First-principles data

| Crystal | Case | Method | Remark | Result |
|---|---|---|---|---|
| surface of dried amorphous SiO<sub>2</sub>, with exposed Si atoms under strain and 1.4 free OH per square nanometre | C atom (bonded to 3 H and N; one of 2 alike) of intact adsorbed SiMe3(NMe2), adsorption density 0.69 nm⁻² | r2SCAN ΔSCF on r2SCAN+rVV10 geometries | its lab check passed, but had no case like this; one small patch, and a learned potential made the glass; the surface is metastable, as it has a lower form | C 1s XPS peak position on a binding-energy scale zeroed at the adsorbate-free surface's vacuum level and calibrated with one measured line 291.93 eV |
| am-HfO<sub>2</sub> with a surface OH concentration of 6.7 per nm² | C atom (bonded to 3 H and N; one of 8 alike) of intact adsorbed Hf(NMe2)4, adsorption density 0.84 nm⁻² | r2SCAN ΔSCF on r2SCAN+rVV10 geometries | its lab check passed, but had no case like this; one small patch, and a learned potential made the glass; at best metastable, as a reacted form is lower; a bond of the surface opens | C 1s XPS peak position on a binding-energy scale zeroed at the adsorbate-free surface's vacuum level and calibrated with one measured line 290.29 eV |
| Mo(110), with half a layer of O in threefold hollows (2×1) | C atom (bonded to 2 O and C) of intact adsorbed CF3COOH, coverage 0.89 per nm² | r2SCAN ΔSCF on r2SCAN+rVV10 geometries | its lab check passed, but had no case like this; at best metastable, as a reacted form is lower | C 1s BE (vs. E<sub>F</sub>, one-point calibration to experiment) 287.58 eV |
| bare Ru(0001) surface | C atom (in C2H5Zn; bonded to 3 H and C) of the adsorbed product of the step ZnEt2 → ZnEt* + Et*, adsorption density 0.99 nm⁻² | PBEsol ΔSCF on r2SCAN+rVV10 geometries | its lab check passed, but had no case like this; the product may have lower forms; a charge-transfer final state, so the main line may lie higher | C 1s BE (vs. E<sub>F</sub>, one-point calibration to experiment) 284.10 eV |
| amorphous Al<sub>2</sub>O<sub>3</sub> with 7.2 F atoms/nm² | C atom (in CH3; bonded to 3 H, and to Al of the surface) of reacted AlMe3 (split into C2H6Al (on F) and CH3 (on Al)), adsorption density 0.90 nm⁻² | HSE06 ΔSCF on r2SCAN+rVV10 geometries | its lab check passed, but had no case like this; one small patch, and a learned potential made the glass; the surface is metastable, as it has a lower form; other products may be lower | C 1s XPS peak position on a binding-energy scale zeroed at the adsorbate-free surface's vacuum level and calibrated with one measured line 289.87 eV |
| dimerized Si(100) (2×1) with a monolayer of H, one on each dimer atom | C atom (in C5H5Ru; bonded to H, 2 C and Ru; one of 5 alike) of the adsorbed product of the step Si-H* + RuCp2 → Si-Ru(C5H5)* + CpH, adsorption density 0.85 nm⁻² | r2SCAN ΔSCF on r2SCAN+rVV10 geometries | its lab check passed, but had no case like this; the product may have lower forms; less sure, as electrons probably drifted into a level that the hole pulls down | C 1s XPS peak position on a binding-energy scale zeroed at the adsorbate-free surface's vacuum level and calibrated with one measured line 289.74 eV |
| OH-terminated m-ZrO<sub>2</sub>(-111) (4.5 bridging OH nm⁻²) | C atom (in C5H7O2; bonded to 3 H and C; one of 2 alike) of reacted acetylacetone (enol) (split into C5H7O2 (on Zr) and H (on O)), adsorption density 0.75 nm⁻² | HSE06 ΔSCF on r2SCAN+rVV10 geometries | its lab check passed, but had no case like this; other products may be lower | C 1s XPS peak position on a binding-energy scale zeroed at the adsorbate-free surface's vacuum level and calibrated with one measured line 289.91 eV |
| TiSi<sub>2</sub>(001) (Strukturbericht C54, clean surface) | C atom (in C2H5; bonded to 3 H and C, and to Ti of the surface) of reacted GaEt3 (split into C4H10Ga (on Si and Ti) and C2H5 (on Si and Ti)), adsorption density 0.64 nm⁻² | PBEsol ΔSCF on r2SCAN+rVV10 geometries | its lab check passed, but had no case like this; the thin slab distorts; the surface is metastable, as it has a lower form; other products may be lower | C 1s BE (vs. E<sub>F</sub>, one-point calibration to experiment) 285.27 eV |